Calculated properties

We ran r2SCAN+rVV10 on a sheet of 14H-PbI2 (P3m1) (4 layers) and found that its E_vac − E_VBM is 6.44 eV.
When Pb₃SeTe₂ (110) (P4/nmm) (t_film = 9.6 Å) is calculated with HSE06, the E_vac − E_VBM is 4.73 eV.
We ran TASK on Br incorporated on the I sublattice (2-fold site) in a sheet of scandium oxyiodide (ScOI) (with 25% bromine) (remark: doubtful) and found that its E_vac − E_VBM is 6.24 eV.
When the (001) surface of yttrium(III) telluride (Y₂Te₃) (Fddd) (t_film = 19.3 Å) is calculated with HISS, the E_vac − E_VBM is 5.60 eV.
When the (110) surface of magnesium germanium nitride (MgGeN₂) (I4̄2d) (t_film = 6.6 Å) is calculated with HSE06, the E_vac − E_VBM is 6.04 eV.
When the (010) surface of brookite (titanium dioxide) (t_film = 9.2 Å) is calculated with HSE06, the E_vac − E_VBM is 9.03 eV. In experiments on TiO2 (anatase, I41/amd), the ionisation energy is 7.3 eV (valence band maximum relative to vacuum).
When SiGe (110) (Fmmm) (12.7 Å thick hydrogen-passivated film) is calculated with HSEsol, the E_vac − E_VBM is 4.78 eV.
We ran PBEsol on HfNH (110) (F4̄3m) (t_film = 8.7 Å) and found that its E_vac − E_VBM is 4.45 eV.
We ran r2SCAN+D3(BJ) on a sheet of Hf2S3Se (Pm) (4 layers) and found that its E_vac − E_VBM is 6.34 eV.
We ran HSE06 on ErNa₃Cl₆ (010) (P2₁/c) (t_film = 7.3 Å) and found that its E_vac − E_VBM is 7.70 eV.
When the (11-20) surface of Mg2Cd3S3Te2 (R3m) (8.5 Å film) is calculated with r2SCAN+D3(BJ), the E_vac − E_VBM is 5.79 eV.
We ran MGGAC on BiGaCsH (112̄0) (P3m1) (t_film = 13.6 Å) and found that its E_vac − E_VBM is 3.95 eV.
We ran HSE06 on Sn₂SrCs₂Se₄ (010) (C2/m) (t_film = 6.3 Å) (remark: doubtful: the cells may differ in a second way, such as a distortion that only some of them made, so their differences needn't come from the stated change) and found that its E_vac − E_VBM is 4.71 eV.
When the (010) surface of CuCdGaS3 (Cm) (5.7 Å film) is calculated with LDA, the E_vac − E_VBM is 5.40 eV.
When the (100) surface of In4S3Se3 (C2) (14.7 Å film) is calculated with r2SCAN, the E_vac − E_VBM is 6.15 eV.
When the (001) surface of barium chromate (BaCrO₄) (Cmcm) (t_film = 11.9 Å) is calculated with r2SCAN, the E_vac − E_VBM is 7.15 eV.
When NiAs-type barium oxide (112̄0) (P6₃/mmc) (t_film = 7.5 Å) is calculated with r2SCAN, the E_vac − E_VBM is 1.86 eV. In experiments on BaO (Fm-3m), the ionisation energy is 5 eV (photoemission threshold).
We ran sX-LDA on the (100) surface of lithium oxide (Li₂O) (P4₂/mnm) (t_film = 10.7 Å) and found that its E_vac − E_VBM is 4.38 eV.
When Ga₄InPAs₄ (010) (Imm2) (t_film = 8.1 Å) is calculated with HSE06, the E_vac − E_VBM is 5.35 eV.
We ran TPSS on BiKO₂ (100) (C2/c) (t_film = 15.9 Å) and found that its E_vac − E_VBM is 5.13 eV.
When CaNaP (110) (F4̄3m) (t_film = 9.5 Å) is calculated with sX-LDA, the E_vac − E_VBM is 4.14 eV.
We ran PBEsol on Bi₂BaO₆ (101̄1) (P3̄1m) (t_film = 14.8 Å) and found that its E_vac − E_VBM is 6.70 eV.
We ran r2SCAN+SOC on the (010) surface of Rb2CdSbH (P21/m) (4.7 Å film) and found that its E_vac − E_VBM is 2.61 eV.
When Cd₅S₂Se₂Te (010) (Cm) (t_film = 8.6 Å) is calculated with r2SCAN, the E_vac − E_VBM is 6.00 eV.